Calculated properties

Within harmonic transition-state theory on rev-vdW-DF2, the formation of 2 SiH3* from Si2H6* on Mo(321) at a precoverage of 3.6 N(CH3)2 nm⁻² (1.11 nm² cell) (remark: this method missed its lab check on clean surfaces' barriers; an adsorbed state may be short-lived; only a state on top of the layer, and a chemisorbed one may have been missed; it may split as it lands; the layer rearranges into a higher form than its reference, and a lower one may exist; getting through the layer probably has a higher barrier; only an estimate, as no saddle converged) is found to have a log10 k_f(200 °C) in s⁻¹ of 11.9, a log10 k_f(300 °C) in s⁻¹ of 11.6 and a log10 k_f(400 °C) in s⁻¹ of 11.3.